{"formula": "Pb₃SnS₄(010) surface", "sg": "P2₁/m", "case": "8.3 Å thick film", "xc": "r2SCAN+rVV10", "ionization energy [eV]": 4.77}
{"formula": "PdAuBi₄(010) surface", "sg": "P2₁/c", "case": "13.6 Å thick film", "xc": "GGA-PBEsol", "work function [eV]": 4.01}
{"formula": "Ba₂LaTaO₆", "sg": "R3̄", "case": "Pb atom occupying a Ta lattice site (PbTa), sublattice concentration 1/4", "xc": "r²SCAN", "calculated widest gap near the Fermi level [eV]": 3.019, "calculated gap between filled and empty levels [eV]": 0.000}
{"formula": "Ti₄Mn₄VFe₃Al₄", "sg": "P4̄3m", "xc": "MS2", "remark": "doubtful: it includes the strain energy of another functional's geometry", "formation energy [eV/atom]": -0.30}
{"formula": "La₂Rh₂In₃", "sg": "C2/m", "xc": "r²SCAN", "shortest distance between two atoms [Å]": 2.784}
{"formula": "Cs₃K₂NaP₃H₃", "sg": "R3", "xc": "HSE", "energy of mixing from CsNaPH and CsKPH in the P3m1 structure [meV/atom]": 0.639}
{"formula": "Sb4SeS2Te3", "sg": "Cm", "xc": "rev-vdW-DF2", "mean distance from S to its 3 nearest neighbours [Å]": 2.736}
{"formula": "Ti₂Rh₂Ni₂GaAl", "sg": "P4̄m2", "xc": "HSE", "density of states within about 0.4 eV of the Fermi level [states/eV per atom]": 0.606}
{"formula": "Zr2Ir2AlGa3", "sg": "Cm", "xc": "GGA-PBEsol", "volume [Å³/atom]": 16.5}
{"formula": "CaHgI₂", "sg": "R3̄m", "xc": "r²SCAN", "remark": "doubtful: it relaxed to a cell whose proportions differ from the given one's by over 8%", "mean electron effective mass [m_e]": 0.92}
{"formula": "Ti₂Ag₃", "sg": "P4/nmm", "xc": "LDA", "density of states within about 0.2 eV of the Fermi level [states/eV per atom]": 0.654, "spin polarisation near the Fermi level [%]": 2.36, "largest spin moment on one atom [μB]": 0.372}
{"formula": "Sc₄Ru₂NiGa", "sg": "R3̄m", "case": "Ti atom occupying a Sc lattice site (TiSc) (next to 3 Ga, 1 Ni, 4 Ru and 6 Sc), sublattice concentration 1/16", "xc": "SOGGA11", "remark": "doubtful: it includes the strain energy of another functional's geometry", "substitution energy [eV]": 0.03}
{"formula": "Sc₄PdNi₂Zn", "sg": "R3̄m", "case": "Ti atom occupying a Sc lattice site (TiSc) (next to 4 Ni, 1 Pd and 3 Zn), sublattice concentration 1/16", "xc": "r²SCAN", "density of states within about 0.4 eV of the Fermi level [states/eV per atom]": 0.700}
{"formula": "Zr₄Al(001) surface", "sg": "I4/m", "case": "6.4 Å thick film", "xc": "r2SCAN+rVV10", "density of states within about 0.2 eV of the Fermi level [states/eV per atom]": 1.082}
{"formula": "Ti₃Ru₄Al", "sg": "Fmmm", "xc": "r²SCAN", "volume [Å³/atom]": 14.1}
{"formula": "LiTl₂TiCl₆(101̄0) surface", "sg": "R3̄", "case": "8.0 Å thick film", "xc": "r²SCAN", "mean distance to the nearest neighbour [Å]": 2.473, "distance between the film's outermost nuclei [Å]": 9.687, "shortest distance between two atoms [Å]": 2.235}
{"formula": "HfV₂MoO₆", "sg": "R3", "xc": "SCAN+rVV10", "remark": "doubtful: it includes the strain energy of another functional's geometry", "formation energy [eV/atom]": -2.63}
{"formula": "Cd2ZnS2Te", "sg": "P3m1", "case": "neutral Te-on-Cd antisite (site 1 of 4), 36-atom cell, from the pure elements", "xc": "GGA-PBEsol", "formation energy [eV]": 2.52}
{"formula": "Ag₂Cu₃", "sg": "P4₂/m", "case": "Fe atom occupying a Cu lattice site (FeCu) (next to 6 Ag and 6 Cu), sublattice concentration 1/18", "xc": "GGA-PBEsol", "lattice constant a [Å]": 5.943, "lattice constant c [Å]": 3.835, "mean distance from the doped site to its 12 nearest neighbours [Å]": 2.675, "change in volume per atom [%]": 0.158}
{"formula": "cobalt monoboride (CoB)", "sg": "I4₁/amd", "case": "(110)-oriented surface, 4.1 Å thick film", "xc": "LDA", "density of states within about 0.2 eV of the Fermi level [states/eV per atom]": 0.637}
{"formula": "SnGe3Si6", "sg": "Imm2", "case": "neutral Si vacancy (site 6 of 6), 30-atom cell, from the pure elements", "xc": "GGA-PBEsol", "remark": "doubtful: a label or description may not fit the structure that was computed", "formation energy [eV]": 1.02}
{"formula": "Zr₃O", "case": "(11-20) film, t ≈ 11 Å, outermost Zr atoms replaced with Ti", "xc": "HISS", "remark": "doubtful: this k-mesh is coarse for a metal", "work function [eV]": 2.89}
{"formula": "ZrWCoSi2", "sg": "I-4m2", "case": "neutral Co vacancy, 25-atom cell", "xc": "HSE", "density of states within about 0.4 eV of the Fermi level [states/eV per atom]": 0.407, "spin polarisation near the Fermi level [%]": 9.81, "net spin moment of the cell [μB]": 9.322, "largest spin moment on one atom [μB]": 1.849}
{"formula": "fcc gold", "case": "Y at a substitutional site (YAu), sublattice concentration 1/27", "xc": "r2SCAN+rVV10", "density of states within about 0.4 eV of the Fermi level [states/eV per atom]": 0.311}
{"formula": "Rb5Cl4I", "sg": "I4/mmm", "xc": "HSE", "calculated smallest direct gap [eV]": 5.090}
{"formula": "Nb₂Pt₃", "sg": "Immm", "xc": "GGA-PBEsol", "formation energy [eV/atom]": -0.69}
{"formula": "Sc4PdIn3", "sg": "P4/mmm", "case": "(110) surface, 7.0 Å film", "xc": "HSEsol", "work function [eV]": 3.99}
{"formula": "fergusonite lutetium orthoniobate", "sg": "C2/c", "case": "Pt atom occupying a Lu lattice site (PtLu), sublattice concentration 1/4", "xc": "r2SCAN+rVV10", "remark": "doubtful", "calculated widest gap near the Fermi level [eV]": 0.871}
{"formula": "WMoS₃Se", "sg": "Cm", "case": "sheet, N = 2 layers", "xc": "HSE06+D3(BJ)", "calculated band gap [eV]": 1.44}
{"formula": "Ti₂Ru₆B", "sg": "Fm3̄m", "xc": "PET-MAD-S 1.6 (machine-learned potential)", "volume [Å³/atom]": 13.5}
{"formula": "FeCoPt(100) surface", "sg": "I4mm", "case": "5.3 Å thick film", "xc": "GGA-PBEsol", "density of states within about 0.2 eV of the Fermi level [states/eV per atom]": 0.891, "spin polarisation near the Fermi level [%]": -60.75, "largest spin moment on one atom [μB]": 2.942}
{"formula": "Sc₂AsSb(110) surface", "sg": "P4/mmm", "case": "11.2 Å thick film", "xc": "HISS+SOC", "remark": "doubtful", "electron affinity [eV]": 4.32}